An Au_{Rh} center in Mg3YRhNi7 (R3m, #160) (1 in 4) was studied in SevenNet-l3i5 (machine-learned potential), where its substitutional energy equals 0.1 eV.
Within r2SCAN+SOC, Au substituting for Zn in Ba2ZnAl2 (C2/m) (1 in 7) (remark: doubtful: it includes the strain energy of another functional's geometry) is found to have a substitutional energy of -1.1 eV.
Within GGA-PBEsol, Hf substituting for Mo in TaMoN (P4/nmm) (1 in 8) is found to have a substitutional energy of 0.5 eV.
As substituting for S (site 2 of 4) in In3Ga5Se4S4 (P1) (1 in 8) was studied in HSE06+D3(BJ) (remark: doubtful: it includes the strain energy of another functional's geometry), where its substitutional energy equals 2.2 eV.
A Ge_{Pb} center in HPb2PF10 (P-1, #2) (1 in 4) was studied in r²SCAN (remark: doubtful: it includes the strain energy of another functional's geometry), where its substitutional energy equals 1.5 eV.
Ni substituting for Fe (next to 2 Fe and 10 Mn) in Mn13Fe3 (Amm2) (1 in 6) was studied in GGA-PBEsol (remark: doubtful: the cells may be in different spin or electronic states, so their differences needn't come from the stated change), where its substitutional energy equals 0.0 eV.
Within MACE-MPA-0 (machine-learned potential), a S_{Br} center in ThBrCl (P2_1/m, #11) (1 in 8) (remark: doubtful: it includes the strain energy of another functional's geometry) is found to have a substitutional energy of 0.1 eV.
Within HSE, a Cl_{Se} center (site 2 of 4) in ordered Cd0.625Hg0.375S0.5Se0.5 (R3m, #160) (1 in 12) is found to have a substitutional energy of 0.0 eV.
A Ga_{In} center (6-fold site) in LaPdIn4 (P2_1/m, #11) (1 in 16) was studied in r2SCAN+D3(BJ), where its substitutional energy equals 0.3 eV.
Ge substituting for Sn (10-fold site) in Au7In6Sn2 (R3) (1 in 4) was studied in HSE, where its substitutional energy equals 0.1 eV.
Within r²SCAN, a Cl_{O} center (next to 1 Ca, 1 Te and 1 Zr) in CaZr2TeO8 (Cmmm, #65) (1 in 16) is found to have a substitutional energy of 2.9 eV.
Within LDA, a Ga_{Al} center (site 2 of 2) in Al2B3As3Sb2 (C2, #5) (1 in 10) (remark: doubtful: it includes the strain energy of another functional's geometry) is found to have a substitutional energy of 0.1 eV.
P substituting for Te (next to 4 Zn) in HgZn2S2Te (P3m1) (1 in 8) was studied in GGA-PBEsol, where its substitutional energy equals 0.4 eV.
An Y_{La} center in LaIr2Al3 (P6/mmm, #191) (1 in 6) was studied in MACE-MPA-0 (machine-learned potential), where its substitutional energy equals -0.2 eV.
A Cl_{Se} center in AgZn2GaSe4 (I-42m, #121) (1 in 16) was studied in vdW-DF-C09 (remark: doubtful: it includes the strain energy of another functional's geometry), where its substitutional energy equals 0.6 eV.
Within WC, Ga substituting for Zn in Mg5Zn (R32) (1 in 8) (remark: doubtful: it includes the strain energy of another functional's geometry) is found to have a substitutional energy of -0.3 eV.